Simulation summary

(001)-oriented tetragonal SrTiO3 with a clean SrO-terminated surface, etch step COF2(g) → COF (on 1 O and 2 Sr) + F (on 3 Sr and 1 Ti) (COF2 breaking its C-F bond), surface area of 1.21 nm² per cell; r2SCAN+rVV10; zero-point correction to the reaction energy (from the separated reactants to the product) 0.03 eV
gaseous tris(acetylacetonato)indium (In(acac)3), C atom (bonded to H and 2 C; one of 3 alike), single molecule in vacuum; r2SCAN ΔSCF on r2SCAN+rVV10 geometries (remark: its lab check passed, but lacked some of these elements); core-level C 1s binding energy (from the vacuum level, calibrated to one measured line) 289.41 eV; core-level C 1s binding-energy shift (relative to C bonded to 4 H in gaseous CH4) -1.43 eV; initial-state part of the C 1s shift (relative to C bonded to 4 H in gaseous CH4) 0.07 eV; final-state (screening) part of the C 1s shift (relative to C bonded to 4 H in gaseous CH4) -1.50 eV
hydrogenated amorphous silicon carbon nitride (SiCN:H) with 39 at.% H (model composition Si36N22C28H54), reaction Si-C + HBr → Si-Br + H-C of one molecule with one Si-C bond, one representative site, d(Si–C) = 1.89 Å, attacked Si bound to 3 N + 1 C, leaving C to 2 H + 2 Si, ∠Si–C–X = 107°, 110°, 115°; r2SCAN+rVV10 (remark: the glass is a bond-switching model; the molecule splits at another bond first); theoretical gap of the cell at Γ (in the product) 3.58 eV
amorphous InGaZnO4 (cooled at 270 K/ps), Ga atom (bonded to 4 O; 3.75 Å from the defect) at an O vacancy (charge +2; the missing O was bonded to 1 In, 1 Ga and 1 Zn; nearest metals Zn at 1.7 Å, In at 2.1 Å, Ga at 2.9 Å, Zn at 3.2 Å and Zn at 3.5 Å); HSE06 on r2SCAN geometries (remark: such values missed their lab check; a learned potential made the glass; includes a lasting rearrangement of the glass); quadrupole coupling C_Q of ⁷¹Ga 12.5 MHz